First-principles data

Within HSE06, ScRhCuSi [F4̄3m] is found to have a calculated bandgap energy of 0.00 eV.
LaY2Au2Zn [I4mm] was studied in vdW-DF-C09 (remark: doubtful: it includes the strain energy of another functional's geometry), where its formation energy per atom equals -0.63 eV/atom.